Calculated properties

At the DFT-PBEsol level, trigonal In₇SnPb (space group P312) shows a density of states within about 0.4 eV of the Fermi energy of 0.449 states/eV per atom, a highest zone-center phonon frequency of the computed cell of 105.1 1/cm and a ΔE_mix vs. P3̄1m In₇Sn₂ and P3̄1m In₇Pb₂ of 1.154 meV per atom. At the DFT-PBEsol level, tetragonal Sc₂BiSbSe₂ (space group P4mm) shows a density of states within about 0.4 eV of the Fermi energy of 0.450 states/eV per atom, a highest zone-center phonon frequency of the computed cell of 246.9 1/cm and a ΔE_mix vs. P4/nmm ScSbSe and P4/nmm ScBiSe of 1.847 meV per atom. According to DFT-HSE06, tetragonal AuSn (space group I4/mmm) has a density of states within about 0.4 eV of the Fermi energy of 0.405 states/eV per atom. According to PBEsol+SOC, FeCo2GaC (space group P4/mmm) has a density of states within about 0.4 eV of the Fermi energy of 0.974 states/eV per atom, a maximum atom-resolved spin moment of 0.534 μB and a largest orbital moment magnitude on any atom of 0.035 μB. At the r2SCAN+SOC level, tetragonal MnAg₂AuS₄ (space group I4̄2m) shows a density of states within about 0.4 eV of the Fermi energy of 0.414 states/eV per atom, a maximum atom-resolved spin moment of 2.714 μB and a largest orbital moment magnitude on any atom of 0.083 μB. At the DFT-r2SCAN level, 9R-BaRuO₃ (space group R3̄m) (+5.4% shear, axes [11̄00] and [112̄0]) shows a density of states within about 0.4 eV of the Fermi energy of 0.584 states/eV per atom, a strain energy of 6.835 meV per atom and a shear stress τ of 2.893 GPa. According to DFT-PBEsol, tetragonal LaScSb (space group P4/nmm) has a density of states within about 0.4 eV of the Fermi energy of 1.270 states/eV per atom and a highest zone-center phonon frequency of the computed cell of 235.0 1/cm. According to DFT-PBEsol, Mg3Y6Cu2Ni (space group Cmmm) has a density of states within about 0.4 eV of the Fermi energy of 0.848 states/eV per atom. According to AM05, orthorhombic V₂MoCr (space group Cmmm) has a density of states within about 0.4 eV of the Fermi energy of 0.885 states/eV per atom. At the DFT-PBEsol level, trigonal In₂Al₄P₅Bi (space group P3m1) shows a density of states within about 0.4 eV of the Fermi energy of 0.081 states/eV per atom, a G_VRH of 30.58 GPa, a Hill-averaged Young's modulus of 79.87 GPa, a C11 of 113.7 GPa, a C12 of 50.54 GPa and a C13 of 38.91 GPa. According to DFT-HSE06, rhombohedral Pt₃Se₈ (space group R3̄) has a density of states within about 0.4 eV of the Fermi energy of 0.298 states/eV per atom. At the r2SCAN+D3(BJ) level, trigonal HfZrTiN₃ (space group P3̄m1) shows a density of states within about 0.4 eV of the Fermi energy of 0.333 states/eV per atom. At the r2SCAN+rVV10 level, rhombohedral Pb₃TeSe₈ (space group R3̄m) shows a density of states within about 0.4 eV of the Fermi energy of 0.520 states/eV per atom. At the DFT-PBEsol level, orthorhombic Ge₂Sn₅C (space group Amm2) shows a density of states within about 0.4 eV of the Fermi energy of 0.373 states/eV per atom and a highest zone-center phonon frequency of the computed cell of 679.8 1/cm. At the DFT-HSE06 level, rhombohedral Y₆BiO₁₂ (space group R3̄) (-4.5% (112̄0) biaxial strain, out-of-plane dimension fixed) shows a density of states within about 0.4 eV of the Fermi energy of 0.303 states/eV per atom, a strain energy of 65.07 meV per atom and a direction-averaged in-plane stress σip (positive for tension) of -18.95 GPa. According to MS-PBEl, cubic PtMgIn (space group F4̄3m) has a density of states within about 0.4 eV of the Fermi energy of 0.427 states/eV per atom. At the HISS level, CaAl2PtPb (space group Fmm2) shows a density of states within about 0.4 eV of the Fermi energy of 0.262 states/eV per atom. At the DFT-r2SCAN level, NiAs-type CoS (space group P63/mmc) shows a density of states within about 0.4 eV of the Fermi energy of 0.602 states/eV per atom and a highest zone-center phonon frequency of the computed cell of 396.1 1/cm. According to MS-PBEl, tetragonal ordered WGe₀.₂₅Si₁.₇₅ (space group P4mm) has a density of states within about 0.4 eV of the Fermi energy of 0.134 states/eV per atom. According to rev-vdW-DF2, monoclinic PdNb₂S₄Se₂ (space group C2/m) has a density of states within about 0.4 eV of the Fermi energy of 0.181 states/eV per atom. At the MS-PBEl level, trigonal WSi₅C₆ (space group P3m1) shows a density of states within about 0.4 eV of the Fermi energy of 0.178 states/eV per atom. According to mBEEF, trigonal Ca₃Ag₂Zn₂P₄ (space group P3̄m1) has a density of states within about 0.4 eV of the Fermi energy of 0.049 states/eV per atom. According to DFT-r2SCAN, Ta3NbAs4Se4 (space group Pm) has a density of states within about 0.4 eV of the Fermi energy of 0.507 states/eV per atom. At the DFT (LDA) level, monoclinic Zr₂C (space group C2/m) shows a density of states within about 0.4 eV of the Fermi energy of 0.599 states/eV per atom.